First-principles data

optPBE-vdW predicts that Ti$_{9}$Cd$_{3}$CN$_{2}$ (P-3m1, no. 164) has a density of states within about 0.4 eV of the Fermi level of 0.772 states/eV per atom.
DFT (r2SCAN) predicts that Mo2RuNiSi2 (F-43m) has a density of states within about 0.4 eV of the Fermi level of 0.606 states/eV per atom, a spin polarisation near the Fermi level of 46.18 % and a largest spin moment on one atom of 1.680 μB.
vdW-DF2 predicts that Zr$_{8}$Ir$_{5}$RhCo$_{2}$ (Cm, no. 8) has a density of states within about 0.4 eV of the Fermi level of 0.656 states/eV per atom.
DFT (r2SCAN) gives AgAuIn$_{4}$ (Ama2, no. 40) (remark: doubtful) a density of states within about 0.4 eV of the Fermi level of 0.324 states/eV per atom.